Computed values

When Li2CdSnS3Se (Cm) is calculated with PET-MAD-S 1.6 (machine-learned potential), the formation energy is -1.01 eV per atom.